Calculated properties

ZrK$_2$ClI$_3$Br$_2$ (Cm, No. 8) / DFT (r2SCAN) / mean distance from K to its 10 nearest neighbours: 3.795 Å